compound, symmetry, functional, crystallographic density Dx [g/cc], ΔE vs. competing phases [meV per atom], E_coh per atom [eV atom⁻¹], density of states at the Fermi level [per eV per atom]
LuPd2Si2, "I4/mmm, No. 139", r2SCAN, 8.91, -56, 5.27, 0.43